Simulation summary

Q: What does BEEF-vdW give for a neutral Cu vacancy (next to 4 Cu and 8 Pt) in Pt4Cu3Sn (I4/mmm) (32-atom cell, from the pure elements) (remark: doubtful: it includes the strain energy of another functional's geometry)?
A: The formation energy E_f is 0.99 eV.

Task: estimate the HSE06 hybrid DFT result for Mo(Ga)^{0} (10-fold site) in Sc-Mo-Ga compound Sc2MoGa5 (I4mm, #107) (32-atom supercell, elemental reference states) (remark: doubtful: it includes the strain energy of another functional's geometry).
Answer: formation energy E_f 0.68 eV

Q: What does r2SCAN meta-GGA give for Ga(i)^{0} in GaIn3P2As2 (Fmm2, #42) (32-atom supercell, elemental reference states)?
A: The formation energy E_f is 2.97 eV.

Task: estimate the DFT (PBEsol) result for He(i)^{0} in Sc-Cu compound Sc5Cu2 (C2/c, #15) (in the scandium-rich limit, using a cell of 28 atoms).
Answer: formation energy E_f 1.58 eV

Q: What does HSE06 hybrid DFT give for v(Ir)^{0} (site 3 of 3) in Ti-Ir compound TiIr5 (Cmmm, #65) (in the iridium-rich limit, using a cell of 36 atoms) (remark: doubtful: it includes the strain energy of another functional's geometry)?
A: The formation energy E_f is 3.02 eV.

Task: estimate the HSE06 hybrid DFT result for Ti(Si)^{0} in TiPd5Si (titanium palladium silicide) (P4/mmm, #123) (28-atom supercell, elemental reference states) (remark: doubtful: it includes the strain energy of another functional's geometry).
Answer: formation energy E_f 1.46 eV

Task: estimate the r2SCAN meta-GGA result for v(Al)^{0} in Sr-Ga-Al-Sn compound Sr5Ga2Al3Sn (P-6m2, #187) (33-atom supercell, elemental reference states).
Answer: formation energy E_f 1.64 eV

Task: estimate the PET-OMat-S (machine-learned potential) result for N(C)^{0} (site 2 of 2) in Nb5C4N (R-3m, #166) (40-atom supercell, elemental reference states).
Answer: formation energy E_f -1.10 eV

Q: What does GAM give for N(i)^{0} in Ba-Au-In-Al compound Ba2AuIn3Al4 (P-4m2, #115) (30-atom supercell, elemental reference states) (remark: doubtful: it includes the strain energy of another functional's geometry)?
A: The formation energy E_f is 0.69 eV.

Task: estimate the HSE06 hybrid DFT result for a neutral Al-on-Ga antisite (site 2 of 3) in InGa3AlP5 (P1) (40-atom cell, from the pure elements) (remark: doubtful: it includes the strain energy of another functional's geometry).
Answer: formation energy E_f -0.44 eV

Q: What does r2SCAN meta-GGA give for v(Al)^{0} (site 1 of 4) in Ti-Ag-Al compound TiAg2Al9 (P4/mmm, #123) (48-atom supercell, elemental reference states)?
A: The formation energy E_f is 0.79 eV.

Q: What does r2SCAN meta-GGA give for H(i)^{0} in CaF2 (calcium fluoride) (Pnma, #62) (in the calcium-rich limit, using a cell of 24 atoms)?
A: The formation energy E_f is 3.34 eV.

Q: What does r2SCAN meta-GGA give for Al(Co)^{0} in Sc-Co-Al compound Sc2CoAl3 (P63/mmc, #194) (36-atom supercell, elemental reference states)?
A: The formation energy E_f is 0.24 eV.

Q: What does mBEEF give for Si(Sn)^{0} (site 1 of 3) in Sn3Si5 (tin silicide) (Pmm2, #25) (in the silicon-rich limit, using a cell of 32 atoms) (remark: doubtful: it includes the strain energy of another functional's geometry)?
A: The formation energy E_f is 0.31 eV.

Q: What does DFT (PBEsol) give for v(As)^{0} (site 1 of 4) in AlIn6As4Sb3 (R3m, #160) (42-atom supercell, elemental reference states) (remark: doubtful: it relaxed to a cell whose proportions differ from the given one's by over 8%)?
A: The formation energy E_f is 1.94 eV.

Task: estimate the HSE06 hybrid DFT result for Al(i)^{0} in La-Cu-Al compound La2CuAl3 (P63/mmc, #194) (36-atom supercell, elemental reference states) (remark: doubtful: it includes the strain energy of another functional's geometry).
Answer: formation energy E_f 1.60 eV